DFT results

| Compound | Symmetry | System | Theory | Remark | Result |
|---|---|---|---|---|---|
| β-Si3N4 | P63/m | C on Si's site next to a vacancy of N, charge +1, on the N site with 3 Si at 1.73 Å, atom: N with 1 C at 1.40 Å and 2 Si at 1.82 to 1.84 Å, 1.4 Å from the defect | DFT (r2SCAN) | the vacancy's electrons may be shared out unevenly | QTAIM atomic charge of N in the ground state -1.81 e; Δq_Bader(N) relative to the pristine bulk 0.50 e |
| excess nitrogen atom in a-W2N | - | one structural model, bottleneck (highest saddle) of the easiest percolating pathway, distances to W: 1.91, 1.92, 2.00 Å | DFT (r2SCAN) | a learned potential made the glass | Bader charge on N -1.38 e; approximate partial molar volume of nitrogen (per atom) 9.3 Å³; largest displacement of any host atom (here N) 1.29 Å |